Computed values

When a (001) film of CrPd4 (about 8 Å thick, with V for the outermost Cr) is calculated with HSE06, the calculated band-gap energy is 0.00 eV.
When a neutral interstitial Li atom in EuCl2 (europium(II) chloride) (Pnma) (24 atoms per supercell) is calculated with HSE06, the calculated widest gap in the density of states around E_F is 2.263 eV, the calculated energy gap between occupied and unoccupied states is 0.411 eV, the total magnetic moment per cell is 57 Bohr magnetons and the maximum local spin moment is 7.025 Bohr magnetons.
When a substitutional vanadium impurity at the Mo site in rhombohedral molybdenum diboride (site fraction 1/8) is calculated with r²SCAN, the average DOS within approximately ±0.4 eV of the Fermi level is 0.303 states/eV per atom.
When InAlSe3 (Cc) is calculated with PBEsol, the reciprocal of the direction-averaged inverse hole effective mass is 0.341 m_0, the modulus of rigidity (Hill average) is 16.25 GPa, the E_VRH is 41.01 GPa, the frequency of the highest optical mode at Γ in the computed cell is 389.0 cm-1, the isotropic Poisson ratio (VRH) is 0.262 and the isotropic aggregate V_P is 3.259 km/s.
We ran HSE06 on V substituting for Ti (site 1 of 2) in Ti3Pt3GeSi2 (Imm2) (1 in 12) (remark: doubtful) and found that its calculated widest gap in the density of states around E_F is 0.962 eV.
We ran SOGGA11 on Na substituting for Ba in Ba2GeO4 (I4/mmm) (1 in 10) and found that its total magnetic moment per cell is 1 Bohr magnetons and its maximum local spin moment is 0.052 Bohr magnetons.
When a substitutional Mo impurity at the Cr site in Rb3CrO8 (I-42m) (site fraction 1/4) is calculated with r²SCAN+rVV10, the total magnetic moment per cell is 4 Bohr magnetons and the maximum local spin moment is 1.112 Bohr magnetons.
When the neutral C vacancy (site 3 of 3) in SnSi5C3Ge3 (Pmm2) (48 atoms per supercell) is calculated with GFN1-xTB (tight binding), the average DOS within approximately ±0.4 eV of the Fermi level is 0.191 states/eV per atom.
We ran HSE06 on a (11-20)-oriented LaAu2ZnGa2 surface (P-3m1) (6.6-Å-thick slab) and found that its vacuum work function is 3.96 eV.
We ran r²SCAN on a (110)-oriented Ti5Fe4Rh surface (P4/mmm) (6.2-Å-thick slab) (remark: doubtful) and found that its surface energy γ is 2.31 J/m².
When a two-dimensional crystal of NbOBr2 (niobium oxide dibromide) (P-1) (1-layer) is calculated with TM, the calculated direct band gap is 1.121 eV.
When Ca2InGaP2 (P4mm) is calculated with HSE06, the average DOS within approximately ±0.4 eV of the Fermi level is 0.193 states/eV per atom.